With r²SCAN, we obtain for TiRu7O16 (Immm) a bulk modulus K of 262 GPa.

Calculations on Ta5Ru3 (R-3m) (spin-orbit: if heavy) with the Boltzmann equation for a metal (on r2SCAN's electron-phonon coupling, with PBEsol's spin-orbit correction) yield a phonon contribution to the electrical resistivity at 300 K of 26.34 micro-ohm cm, an electrical resistivity due to phonon scattering at 300 K in the direction of highest conductivity (r²SCAN plus any spin-orbit coupling correction) of 24.17 micro-ohm cm, a r2SCAN electrical resistivity anisotropy ratio (max/min, including any SOC correction) of 1.33, an electron MFP at 300 K of 10.2 nm, an electron Drude lifetime τD at T = 300 K from r2SCAN, with spin–orbit correction if any of 13.1 fs and a r2SCAN resistivity of a square wire of width 8 nm at 300 K, including any spin-orbit correction of 46.1 micro-ohm cm.

Calculations on Mg3Ga2P4 (Pbam) with r²SCAN yield a computed bandgap energy of 0.64 eV.

Calculations on PtGe3O8 (Cmmm) (temperature: 300) with Boltzmann equation in PET-MAD, on a structure that the potential relaxed and DFT didn't yield an off-diagonal share of the lattice thermal conductivity at 300 K in an MLIP-based BTE calculation of 0.99 %, a MLIP-BTE ratio of four-phonon to total scattering for heat-conducting modes at T = 300 K of 3.9 %, a κ-weighted median phonon MFP (MLIP, BTE, 300 K) of 72.8 nm, a κL along a at 300 K (MLIP, BTE) of 26.22 W m⁻¹ K⁻¹, a phononic thermal conductivity κph parallel to the crystallographic b axis at 300 K from the BTE with a machine learning potential (MLP) of 27.98 W m⁻¹ K⁻¹ and a lattice thermal conductivity along [001] at 300 K obtained by solving the BTE with MLIP force constants of 44.67 W m⁻¹ K⁻¹.

With r2SCANh, we obtain for RbHf6(CN2)2F21 (Cm) a net magnetic moment μ of 0.00 μB per atom.

Calculations on NiCr2GeO6(10-14) (R3) with r2SCAN+U (remark: may be polar) yield a γ_surf of 1.88 J/m^2.

Calculations on Al4SnGeSb4 (R3m) with HSE yield a computed direct band gap of 0.96 eV.

Calculations on ZnSn2Cl6 (P1) with r²SCAN yield a D_calc of 3.14 g cm⁻³, a ΔE vs. competing phases of 39 meV/atom and a cohesive energy of the solid of 2.94 eV per atom.